First-principles data

1. Hf4Zr4C4N (C2/m): HISS ΔE_mix vs. R-3m Hf8C4N and R-3m Zr8C4N -2.247 meV/atom